Ta2HfV2C5 [R3m, No. 160], neutral Va_V (site 1 of 2), periodic cell with 40 atoms by r2SCAN+SOC => average DOS within approximately ±0.4 eV of the Fermi level 0.332 states/eV per atom
NbTaO5 [P4/nmm, No. 129] by GGA-PBEsol => strong-absorption onset (α = 10 μm⁻¹) 3.722 eV, power reflection coefficient at 589 nm 17.68 %, real part of the complex refractive index at 589 nm 2.451, absorption index k at 589 nm 0.000, real part of the complex refractive index at 193 nm 1.794, absorption index k at 193 nm 1.518
C15 Cr2Ti, Si_Cr, 1 out of 16 by r2SCAN+rVV10 => energy of substitution -1.57 eV
ordered Si0.5Ge0.4Sn0.1 [Cm, No. 8], neutral Sn_Ge (next to 2 Ge, 1 Si and 1 Sn), relative to the pure elements, supercell of 30 atoms by PET-OMat-S (machine-learned potential) => defect formation enthalpy ΔH_f 0.37 eV